Computed values

formula  symmetry  system  method  remark  result
orthorhombic NiSi(001)/M'-GdTaO4(001) Schottky contact  -  -  r2SCAN+rVV10 with HSE06 band edges  this method failed a lab check: a barrier's change between two metals on one substrate; 4f levels left out  electron barrier 1.55 eV; hole barrier 4.06 eV
body-centered tetragonal In(101)/L12 NbRh3(100) interface  -  -  r2SCAN+rVV10  -  work of separation 3.53 J/m²; shortest distance across 2.68 Å; contact potential -0.617 eV
hexagonal CuAlO2(10-10)/TiO2(100) [P4_2/mnm] interface  -  -  r2SCAN+rVV10  -  work of separation 1.52 J/m²; shortest distance across 1.81 Å; interface dipole -0.946 eV
antifluorite Ir2P(100)/orthorhombic In4Se3(100) interface  -  -  r2SCAN+rVV10  -  shortest distance across 2.53 Å; interface dipole 1.11 eV
orthorhombic TiGe2(010)/rhombohedral Ga2O3(0001) Schottky contact  -  -  r2SCAN+rVV10 with HSE06 band edges  this method failed a lab check: a barrier's change between two metals on one substrate  electron barrier 0.989 eV; hole barrier 3.65 eV
orthorhombic LiC(011)/cubic GaSb(110) heterostructure  -  -  r2SCAN+rVV10 with HSE06 band edges  -  valence offset (film less substrate) -3.12 eV; conduction offset (film less substrate) 0.908 eV
monoclinic Pt6Si5(001)/orthorhombic W2C(101) interface  -  -  r2SCAN+rVV10  -  work of separation 4.60 J/m²; shortest distance across 2.14 Å; contact potential 0.904 eV
trigonal NiTe2(0001)/cubic Si(111) interface  -  -  r2SCAN+rVV10  -  shortest distance across 2.61 Å
Nb2Mo  I4/mmm  (105) surface  DFT (r2SCAN)  -  work function 4.15 eV
In0.1875Al0.125Ga0.6875As0.375P0.625/GaAs1−xPx (x = 0.1875) interface grown on GaAs(001)  -  -  HSE06+SOC  -  electron barrier from the first layer into the second -0.142 eV; hole barrier from the first layer into the second -0.217 eV; calculated first layer's gap 1.82 eV; calculated second layer's gap 1.46 eV
stannite Cu2CdSnTe4(101)/hexagonal GaN(11-20) interface  -  -  r2SCAN+rVV10  -  work of separation 0.907 J/m²; shortest distance across 1.92 Å; interface dipole 0.473 eV
mullite-type Bi2Al4O9(001)/cubic SrTiO3(100) heterostructure, fit 2  -  -  r2SCAN+rVV10 with HSE06 band edges  -  valence offset (film less substrate) 0.0748 eV; conduction offset (film less substrate) 0.599 eV
rhombohedral Ni4Ga3Ge  R3  -  DFT (r2SCAN)  -  energy of formation -0.36 eV per atom
Zn0.625Cd0.375S0.5625Se0.4375/In0.1875Al0.4375Ga0.375As0.6875P0.3125 on GaAs(110)  -  -  HSE06+SOC  -  hole barrier from the first layer into the second -0.961 eV; calculated first layer's gap 2.27 eV; calculated second layer's gap 1.95 eV
tetragonal TaMoN(001)/marcasite-type OsSb2(101) interface  -  -  r2SCAN+rVV10  this method failed a lab check: work of separation  work of separation 1.60 J/m²
trigonal ZrS2(0001)/trigonal SnSe2(0001) interface  -  -  r2SCAN+rVV10  -  work of separation 0.286 J/m²; shortest distance across 3.72 Å; interface dipole -0.0385 eV
antifluorite Ir2P(110)/bcc W(110) interface  -  -  r2SCAN+rVV10  -  work of separation 5.24 J/m²; shortest distance across 2.59 Å; contact potential 0.154 eV
rhombohedral MgTiO3(0001)/rhombohedral Bi2Te3(0001) interface  -  -  r2SCAN+rVV10  -  work of separation 0.350 J/m²; shortest distance across 3.05 Å; interface dipole 0.304 eV
baddeleyite-type scandium oxyfluoride  -  -  DFT (r2SCAN)  -  shear modulus 69 GPa; Young's modulus 181 GPa
monolayer GaS on Os(10-10)  -  -  r2SCAN+rVV10  the sheet didn't stay whole  unrelaxed work of separation 1.69 J/m²; spacing 2.12 Å; work function of the contact 5.13 eV; change of vacuum level on adding the sheet -0.619 eV
P4mm BaTiO3(110) on Pm-3m SrTiO3(100), fit 3  -  -  r2SCAN+rVV10  -  shortest distance across 1.94 Å
orthorhombic MgHgSe2  Pmn2_1  -  hybrid DFT (HSE06)  -  complexity factor of the electrons in HSE06 0.9; electron mass in HSE06, in the lightest direction 0.13 mₑ; electron mass in HSE06, in the heaviest direction 0.16 mₑ; least vertical distance from the electrons' band to the next, near its edge, in HSE06 2.17 eV; assured complexity factor of the electrons in HSE06 0.9; assured density-of-states mass of the electrons in HSE06 0.14 mₑ
trigonal Ti3O(10-11)/cubic MgS(100) interface, fit 2  -  -  r2SCAN+rVV10  -  shortest distance across 2.12 Å; interface dipole 0.535 eV
tetragonal TiAlN2(001) [rock salt (100)]/tetragonal Cu2CdSnS4(001) interface  -  -  r2SCAN+rVV10  -  shortest distance across 2.24 Å; interface dipole -2.29 eV